Q: What does HSE06 give for the Si_B–H_ad complex in free-standing monolayer h-BN (remark: such sites, shapes and spins missed their lab check)?
A: The d_NN(Si–H), q = 0 is 1.48 Å, the net Bader charge of Si in the 0 charge state is 3.11 e, the d_NN(H–Si), q = 0 is 1.48 Å and the net Bader charge of H in the 0 charge state is -0.71 e.

Q: What does optB88-vdW//rev-vdW-DF2 give for the reaction Ir(C2H4)2(Cp)* → Ir(cyclo[CCHCHCHCH])(C2H4)2* + H* on Ir(211) precovered with 1.6 (Cp) per nm² (1.82 nm² cell) (remark: the same calculation in rev-vdW-DF2 missed its lab check on clean surfaces' barriers)?
A: The transition-state energy relative to the gas-phase reactant is -2.17 eV and the coverage-induced shift of the transition-state energy from its clean-surface value, both relative to the gas phase is 1.33 eV.